* rhombohedral Bi2Te3 [R-3m], Ta on Bi's site: HSE nearest-neighbour distance dNN of Ta (neighbour: Te), charge +2 2.73 Å, Ta displacement from the ideal lattice site, charge state +2 0.18 Å, nearest-neighbour distance dNN of Ta (neighbour: Te), charge +1 2.80 Å, Ta displacement from the ideal lattice site, charge state +1 0.23 Å, nearest-neighbour distance dNN of Ta (neighbour: Te), charge 0 2.83 Å, Ta displacement from the ideal lattice site, charge state 0 0.24 Å